{"formula": "Sn2Sb2Te4S", "sg": "P-3m1", "xc": "r2SCAN+rVV10", "theoretical smallest valence-to-conduction band separation at the same k-point [eV]": 0.21, "theoretical E_gap with SO coupling [eV]": 0.00}